formula  space group  system  experiment  method  remark  electron band mass [m_e]
ScAlN2  R3m, #160  +0.5% uniaxial strain parallel to [1-100]  -  PBE  doubtful  1.77
Na2LiSb  P63mc, #186  -  -  PBEsol  -  0.09
zinc silicon nitride  R-3m, #166  -  -  PBE+D3  -  0.43
Nowotny–Juza lithium zinc phosphide  -  pressure: 12 GPa  -  LDA (VWN)  -  0.31
NaInO2  P63/mmc  on the lattice of CuInO2  -  PBEsol  -  0.26
boron nitride  F-43m, #216  +2% (111) biaxial strain  -  non-SCC DFTB (tight binding)  -  0.54
barium carbonate  R3m, #160  +4.5% uniaxial strain parallel to [0001]  -  PBE  -  0.79
zinc-blende InP  F-43m  +1.2% uniaxial strain along [110]  unstrained InP (F-43m): electron mass 0.075 m_e (300 K)  TPSS  -  0.05
KAs4O6Br  P6/mmm, #191  -  -  MS2  -  0.38
aluminum nitride  -  -  -  PBE+D3(BJ)  -  0.30
PbS  P63/mmc  -  PbS (halite, Fm-3m): electron mass 0.16 m_e (density-of-states)  PBEsol  -  0.26
germanium carbide  R-3m, #166  +3% [1-100] uniaxial strain, lateral dimensions fixed  -  PBEsol  -  0.28
aluminum arsenide  -  -2% (111) biaxial strain  unstrained AlAs (F-43m): electron mass 0.71 m_e (density-of-states, X minimum)  MS2  -  0.32
MgZnSe2  R-3m, #166  -  -  r2SCAN  -  0.24
rock-salt lithium chloride  -  -  -  PBE  -  0.47
Al3SbAs2  I-4m2, #119  -  -  PBEsol  doubtful  0.33
ScInGaN3  P3m1, #156  -  -  LAK  -  0.48
antifluorite lithium selenide  -  -  -  PBE  -  0.38
wurtzite aluminum antimonide  -  -  AlSb (F-43m): electron mass 0.3 m_e (mean value)  LDA  -  0.15
rock-salt strontium telluride  -  -  -  LDA  -  0.29
Föppl-structure lithium peroxide  -  -  -  revPBE+D3  -  0.94
KCuTe  P4/nmm, #129  -  -  PBEsol  -  0.32
BeZnS2  P-4m2, #115  -1.2% uniaxial strain parallel to [100]  -  PBEsol  -  0.40
Sc2InN3  I4/mmm, #139  -  -  PBEsol  doubtful  0.28